First-principles data

Compound	Space group	System	Functional	Result
triclinic strontium lanthanum aluminum germanide (SrLa2Al2Ge4)	P1	P1 site ordering	PET-MAD-S 1.6 (machine-learned potential)	shear modulus (Hill average) 29.51 GPa; Young's modulus (Hill average) 76.10 GPa; highest zone-centre vibration of the computed cell 305.1 cm⁻¹; energy relative to the Cm order -7.169 meV/atom; Poisson's ratio (Hill average) 0.289; longitudinal speed of sound in a polycrystal 4.240 km/s
orthorhombic indium gallium telluride (In3GaTe4)	Pmmm	-	LDA	density of states within about 0.2 eV of the Fermi level 0.455 states/eV per atom
trigonal Mg4Zn4S7Se	P3m1	biaxial ε_∥ = +1.5%, (10-10) plane	AM05	calculated smallest direct gap 1.956 eV
cubic MgCa intermetallic	Pm-3m	-	r²SCAN	bulk modulus 26 GPa